Simulation summary

Sr6PbFe4O10Br4Cl2 in P-4m2
functional: HSE06 with spin-orbit coupling where it matters, at 300 K
remark: without spin-orbit coupling
HSE06 hole DOS mass: 0.87 m_0

trigonal Mg2CdAs2 in P-3m1
functional: HSE06 with spin-orbit coupling where it matters, at 300 K
HSE06 hole DOS mass: 1.82 m_0

hexagonal ordered W0.5Mo0.5Se2 in P-6m2, carriers: holes
functional: HSE06 with spin-orbit coupling where it matters, at 300 K
HSE06 hole DOS mass: 0.76 m_0

rhombohedral CdGe2I6 in R-3, carriers: holes
functional: HSE06 with spin-orbit coupling where it matters, at 300 K
HSE06 hole DOS mass: 6.04 m_0

orthorhombic ZnGaAsS in Pmm2, carriers: holes
functional: HSE06 with spin-orbit coupling where it matters, at 300 K
HSE06 hole DOS mass: 0.57 m_0

ReAlSi in I4mm
functional: HSE06 with spin-orbit coupling where it matters, at 300 K
HSE06 hole DOS mass: 0.58 m_0

LaN in R3m
functional: HSE06 with spin-orbit coupling where it matters, at 300 K
HSE06 hole DOS mass: 1.67 m_0

ZrNb2WO4(AsO4)4 in Pm
functional: HSE06 with spin-orbit coupling where it matters, at 300 K
HSE06 hole DOS mass: 3.87 m_0

RuSiSe in Pmn21
functional: HSE06 with spin-orbit coupling where it matters, at 300 K
HSE06 hole DOS mass: 0.60 m_0